Computed values

At the r2SCAN meta-GGA level, NiSi [Pnma] (MnP-type structure, axes b < a < c, in hydrostatic tension) (remark: past the first instability in r2SCAN) shows a shortest interatomic distance d(Ni–Ni) at the highest stress for pairs that were neighbours before straining of 2.76 Å, a longest Ni–Ni bond length at peak stress (bonds as defined in the unstrained crystal) of 3.30 Å, a shortest interatomic distance d(Ni–Si) at the highest stress for pairs that were neighbours before straining of 2.46 Å, a maximum Ni–Si bond length at peak stress (bonds as defined in the unstrained crystal) of 2.67 Å, a shortest interatomic distance d(Si–Si) at the highest stress for pairs that were neighbours before straining of 2.95 Å and a longest Si–Si bond length at peak stress (bonds as defined in the unstrained crystal) of 2.95 Å.